First-principles data

compound, case, functional, remark, result
"amorphous mixed oxide of indium, gallium and zinc in the atomic proportions 2:3:1", "O atom (bonded to 3 Ga; 2.36 Å from the defect) at an O vacancy (charge 0; the missing O was bonded to 1 In and 3 Ga; nearest metals In at 1.8 Å, Ga at 2.0 Å, Ga at 2.3 Å, Ga at 2.3 Å and Zn at 3.5 Å)", r2SCAN, such values missed their lab check; a learned potential made the glass, ¹⁷O QCC (C_Q) 6.01 MHz; electric-field-gradient (EFG) asymmetry η 0.43
gaseous GeCl4(C2H4), -, PBE0-D3(BJ), -, molecular dipole 0.29 D; ε_HOMO -7.93 eV; theoretical E_gap (HOMO-LUMO) 5.46 eV; zero point energy 151.5 kJ/mol; S°(298 K) 467 J/(mol K); harmonic ν̃ of the most intense IR band 454 cm-1
interfacial Si dangling bond with two Si and one Ge neighbours at HfO2/SiO2 on Si0.5Ge0.5(001) coherently strained to Si, "Si0.5Ge0.5 side, 0.6 Å from interface 1, i.e. the upper (001) face of Si0.5Ge0.5 meeting SiO2", r2SCAN, one site in one model; shallow levels aren't counted, "stable charge state at the VBM of Si0.5Ge0.5 0.00 e; favored charge state under n-type-limit conditions, EF = EC of Si0.5Ge0.5 -1 e"
amorphous InGaZnO4, "In atom (bonded to 6 O; 3.20 Å from the defect) at interstitial H (charge -1; as H on metal; nearest metals Ga at 1.6 Å, Zn at 2.9 Å, Ga at 3.2 Å, In at 3.2 Å and Ga at 3.3 Å)", r2SCAN, "such values missed their lab check, which had only other elements; a learned potential made the glass; usually not the lowest form at this charge", ¹¹⁵In NMR quadrupolar coupling parameter C_Q 407 MHz; electric-field-gradient (EFG) asymmetry η 0.60